DFT results

compound	symmetry	system	theory	remark	result
BaSnF6	R-3	Sn on Ba's site	r2SCAN with HSE06 band edges	further charges may be stable	emission FWHM at 300 K for electron capture in charge state +2 0.94 eV
scheelite SrWO$_{4}$	I4$_{1}$/a	La substituting for Sr	r2SCAN with HSE06 band edges	further charges may be stable	emission linewidth at 300 K for hole capture by the 0 charge state 0.72 eV
Cu2PSe4	I-42m	(100) surface, ending in 2 Se over Cu2P	r2SCAN	-	isotropic surface stress f (tensile positive) 0.0 N/m
CaNi(CO3)2	R-3	(0001) surface, ending in half a plane of Ni over CO3, from the bulk band edges	r2SCAN+U	-	E$_{vac}$ − E$_{CBM}$ 2.8 eV